{"compound": "Be3V2O8", "space_group": "P-4", "method": "r2SCAN meta-GGA", "shear modulus [GPa]": 50, "Young's modulus [GPa]": 125}
{"compound": "PbNi2V2O8", "space_group": "I41cd", "method": "r2SCAN+U", "formation energy [eV/atom]": -1.9}
{"compound": "NaBa4Be2Zr2B6O18ICl2", "space_group": "P42nm", "method": "r2SCAN meta-GGA", "least principal strain coefficient in a field along the polar axis [pC/N]": -5.9, "largest coupling of a shear thickness vibration [%]": 13.3, "largest transverse coefficient e31,f of a clamped film [C/m²]": 0.68, "largest harvesting figure e31,f²/ε [GPa]": 5.3}
{"compound": "Ga2GeSe", "space_group": "P-3m1", "method": "HSE06 hybrid DFT", "density [g/cm³]": 4.83, "energy above competing phases [meV/atom]": 132}
{"compound": "Pb2LaCu3O7", "space_group": "Pmmm", "system": "gap: HSE06", "method": "r2SCAN, with independent particles", "thickness for an optical density of 3 at 193 nm [nm]": 74, "film's refractive index n at 193 nm": 1.92, "film's extinction coefficient k at 193 nm": 1.43}
{"compound": "SrLu2H4O2", "space_group": "P-3m1", "method": "r2SCAN meta-GGA", "electrons' distance to the next band at their edge [eV]": 2.16, "holes' least distance to the next band, among the states near their edge [eV]": 0.77, "hole mass in the lightest direction [mₑ]": 1.34, "hole mass in the heaviest direction [mₑ]": 1.39, "distance from the holes' edge to the other spin's [eV]": 0.00, "holes' distance to the next band at their edge [eV]": 1.30}
{"compound": "Li3Ir", "space_group": "Fm-3m", "method": "optB86b-vdW", "density [g/cm³]": 6.77, "states at Fermi level [per eV per atom]": 0.182}
{"compound": "HfTi5O12", "space_group": "Cmmm", "method": "r2SCAN meta-GGA", "calculated Kane energy of the transition across the least direct gap [eV]": 0.00}
{"compound": "B2AsP", "space_group": "P-4m2", "system": "temperature: 300", "method": "Boltzmann equation in r2SCAN", "mean lattice thermal conductivity in r2SCAN at 300 K [W/(m K)]": 408.9, "lattice thermal conductivity in its worst direction at 300 K by the Boltzmann equation in r2SCAN [W/(m K)]": 344.43, "ratio of the best direction's lattice thermal conductivity to the worst's at 300 K by the Boltzmann equation in r2SCAN": 1.28, "mean width of the phonons, as a share of their frequency, at 300 K by the Boltzmann equation in r2SCAN [%]": 0.10, "share of the lattice thermal conductivity that is tunnelling between modes at 300 K by the Boltzmann equation in r2SCAN [%]": 0.03}
{"compound": "CuBe2AlS4", "space_group": "I-4", "system": "temperature: 300", "method": "HSE06 hybrid DFT", "lattice thermal conductivity along c at 300 K by the Boltzmann equation in HSE06 [W/(m K)]": 14.85}
{"compound": "UV(BO3)2", "space_group": "R-3", "method": "r2SCAN+U", "shear modulus [GPa]": 50, "Young's modulus [GPa]": 134}
{"compound": "CaLu2O4", "space_group": "Pnma", "method": "r2SCAN meta-GGA", "lattice thermal conductivity in its best direction at 300 K by the Boltzmann equation in r2SCAN [W/(m K)]": 5.08}
{"compound": "Zn2SnSiN4", "space_group": "Pmn21", "method": "r2SCAN meta-GGA", "volume [Å³/atom]": 12}
{"compound": "PtHfS4", "space_group": "P2/m", "method": "G0W0 with spin-orbit coupling", "calculated band gap [eV]": 1.6}
{"compound": "CuSO4", "space_group": "Pnma", "method": "r2SCAN+U", "bulk modulus [GPa]": 74}
{"compound": "(11-20)-oriented Na12Sr2Ca(CN2)9 surface", "space_group": "P-3m1", "method": "r2SCAN meta-GGA", "remark": "perhaps lowered by a distortion", "surface energy [J/m2]": 0.8}